First-principles data

With binary-encounter-Bethe (BEB) theory on Hartree-Fock orbitals with an ωB97M-V threshold, we obtain for gaseous InMe2F (name: fluorodimethylindium) (remark: not checked against measurements) a peak electron-impact total ionization cross section (TICS) of 10.4 Å² and an electron impact energy at maximum σ_ion of 86 eV.

With transition-state theory on optB88-vdW//r2SCAN+rVV10, we obtain for the reaction RuCpEt(CO)2 → Ru(C5H5)Et(CO)* + CO (RuCpEt(CO)2 = dicarbonyl(cyclopentadienyl)(ethyl)ruthenium) on a-Ta2O5 (4.7 OH/nm²) (10 Pa gas pressure, 1.27 nm² cell) (remark: r2SCAN+rVV10 missed its lab check on sticking probabilities; one patch of a glass that a learned potential made; the saddle may be that of another motion; the slab has a lower form; with estimated vibrations) a lg(k/s⁻¹) for the reaction starting from the adsorbed state, 250 °C of -7.6.

Calculations on a freestanding (100) thin film (t = 0.64 nm) of titanium nitride in Fm-3m (thickness: 3 atomic layers, top-side adsorbate: ordered N at 5.6 atoms/nm², temperature: 300 K, transport direction: [001]) with r²SCAN (remark: not checked against measurements; the adsorbed layer is unstable against desorbing as molecules) yield a ballistic conductance per unit width at E − EF = -0.2 eV of 5.84 G₀/nm, a ballistic conductance per unit width at E − EF = -0.1 eV of 6.74 G₀/nm, a ballistic conductance per unit width at E − EF = +0.1 eV of 6.82 G₀/nm and a ballistic conductance per unit width at E − EF = +0.2 eV of 7.53 G₀/nm.

Calculations on interstitial N at the coincidence interface of tetragonal MoSi2(110) with β-Si3N4(0001) (area per solute 0.53 nm², supercell with 3:1 surface cells, rotation angle 29.9°, in-plane strains in Si3N4 of 3.1% and 2.8%) with r²SCAN (remark: not checked against measurements; an idealized interface, with no sites tried inside the Si3N4; the fracture surfaces are metastable) yield a free-surface segregation energy (interstitial, bulk MoSi2 reference, solute on the MoSi2 fracture face, negative = binding) of -4.47 eV.

Calculations on tetragonal (P42/nmc) Hf0.5Zr0.5O2 with uncompensated O vacancies on 6.25% of the O sites (stress-free, Hf16Zr16O60 SQS supercell, one configuration) with r2SCAN+rVV10 (remark: this method missed its lab check) yield a direction-averaged clamped-strain static permittivity of 61.2, a lowest principal clamped static permittivity ε^S of 18.7, a middle eigenvalue of the static dielectric tensor at fixed strain of 68.7 and a greatest principal value of the static relative permittivity tensor at zero strain change of 96.1.

With optB88-vdW//rev-vdW-DF2, we obtain for SiF2I* dissociation to SiF2* + I* on Si-terminated PtSi(011) (cell axes ordered b < a < c) (remark: the same calculation in rev-vdW-DF2 missed its lab check) an Ea from the adsorbed reactant of 0.12 eV.

Calculations on gaseous n-C5H12 (name: pentane) with CCSD(T)//ωB97X-D3(BJ) yield a vertical IP of 11.25 eV and an IP_ad of 10.19 eV.

With ωB97M-V//r2SCAN+rVV10, we obtain for the etch step (*N)2(*NH)Si(NH2) + HF(g) + HF(g) → (*N)2(*NH)SiF + HF(g) + NH3(g) (HF replacing NH2, with a second HF as the proton's relay) on β-Si3N4(0001) with a NH2 coverage of 6.0 nm⁻² and a NH coverage of 6.0 nm⁻² (1.50 nm^2 surface supercell) (remark: not checked against measurements) a ΔEr from isolated reactants to desorbed products of -0.99 eV, a reaction energy to the adsorbed products, referenced to the separated reactants, excluding desorption of -1.74 eV and a co-desorption energy of the two gaseous products of 0.76 eV.

Calculations on a perovskite cell of 8 SrTiO3 units with 4 of its strontium atoms replaced by calcium (one quasi-random cell, (001) film at -2% biaxial strain, space group P42mc, pseudocubic axes a ≤ b) with r2SCAN+rVV10 (remark: not checked against measurements; the perovskite cell's tilts and polarity may come from its cation order; for one orientation of the dopants; the cell is polar, so this may be a frozen ferroelectric's response; omits the quantum motion that keeps real SrTiO3 non-polar; includes local shifts around the defects) yield a polarization estimated from nominal ionic charges of 38.2 μC/cm2.

Calculations on single Cu atom on a freestanding h-BN sheet, one layer thick, with a divacancy with rev-vdW-DF2 on r2SCAN+rVV10 geometries (remark: the same calculation in r2SCAN+rVV10 missed its lab check) yield an adsorption energy at the most stable site, relative to the isolated atom (positive = bound) of 6.14 eV and an energy relative to an adatom on the pristine sheet at its deepest site of -5.80 eV.

Calculations on a Zn atom (bonded to 4 O at 1.94 to 2.04 Å) in low-density amorphous InGaZnO4 (4.75 g/cm³) (defect-free quenched configuration #7) with r2SCAN with semicore states (remark: such values missed their lab check; a learned potential made the glass) yield an electric quadrupole interaction constant C_Q(⁶⁷Zn) of 16.5 MHz.

Calculations on MoCl adsorbed on Mo(321) precovered with 16.2 Si per nm² (1.11 nm² cell) with optB88-vdW//rev-vdW-DF2 (remark: the same calculation in rev-vdW-DF2 missed its lab check on clean surfaces; an adsorbed state may be short-lived) yield an adsorption energy relative to that on the clean surface (positive = destabilized) of 0.55 eV.

With PBEsol (partly with r2SCAN force constants) + T-matrix and Boltzmann transport, we obtain for Ba on Si's site in 3C-SiC in F-43m (charge +2, 4 unpaired electrons, no free-carrier scattering) (remark: the same calculation in r2SCAN missed its lab check on dopants that give free carriers; the defect's scattering is probably a little low; leaves out scattering by the defect's spin or reorientation; may not be converged in the phonon mesh) a critical defect concentration for a 10% drop in κL at 300 K of 2.4e+18 per cm³ and a critical defect concentration for a 50% drop in κL at 300 K of 3.7e+19 per cm³.

With transition-state theory on r2SCAN+rVV10, we obtain for MoCl5 adsorbed on a full inhibitor layer of (dimethylamino)trimethylsilane (bound by SiMe3(NMe2) → SiC3H9* + C2H6N*; 1.3 per nm²), less one molecule per cell, on bare C54-TiSi2(001) (1.57 nm² cell, gas at 10 Pa) (remark: not checked against measurements; the inhibitors move aside, over an unknown barrier; the slab has a lower form; with estimated vibrations) a log10 of the equilibrium fractional coverage by the intact molecule at 400 °C, ignoring reactions of 0.0.

Calculations on the gas-phase dissociative ionization e⁻ + HfCp2(OH) → HfCp(OH) + Cp⁺ + 2 e⁻ with B2GP-PLYP-D3(BJ)//ωB97X-D3(BJ) (remark: not checked against measurements) yield a thermochemical onset at 0 K of 12.73 eV.

Calculations on F⁻ production by DEA to gas-phase BiF2 with BiF as the neutral fragment with r2SCAN-D4//ωB97X-D3(BJ) (remark: not checked against measurements) yield a thermochemical onset at 0 K of 0.56 eV.